First-principles data

Within rev-vdW-DF2, a neutral silicon vacancy (site 2 of 4) in Si4TaTi [Amm2, #38] (30-atom host supercell, chemical potentials taken from the elemental phases) (remark: doubtful: it includes the strain energy of another functional's geometry) is found to have a formation energy E_f of -0.43 eV.
A neutral Zr vacancy in Hf3ZrO8 [P-42m] (48-atom cell, from the pure elements) was studied in r2SCAN+rVV10, where its formation energy E_f equals 15.09 eV.
Within rSCAN, the neutral nitrogen self-interstitial in rocksalt NZr [Fm-3m, #225] (32-atom simulation cell, Zr-rich chemical potentials) (remark: doubtful: it includes the strain energy of another functional's geometry) is found to have a formation energy E_f of 6.61 eV.
Within PET-OMat-S (machine-learned potential), a neutral Mg vacancy in MgCdSSe [P3m1] (36-atom cell, from the pure elements) is found to have a formation energy E_f of 4.79 eV.